{"compound": "Cd2SeTe (11-20) surface", "space_group": "P3m1", "system": "6.8 Å film", "method": "optB88-vdW", "remark": "doubtful: it includes the strain energy of another functional's geometry", "surface formation energy [J/m²]": 0.3}
{"compound": "InAl5P6", "space_group": "P1", "system": "substitutional Ga on the Al site (site 1 of 5), 1 in 10", "method": "DFT-PBE", "calculated largest gap near E_F [eV]": 1.669, "calculated HOMO-LUMO gap [eV]": 1.669}
{"compound": "AlIn2Ga3N6", "space_group": "C2/m", "method": "PET-OMat-S (machine-learned potential)", "volume [Å^3/atom]": 11}
{"compound": "Ta2Si (ditantalum silicide)", "space_group": "I4/mcm", "system": "(101) slab, 7.9 Å film", "method": "DFT-PBE", "surface formation energy [J/m²]": 2.6}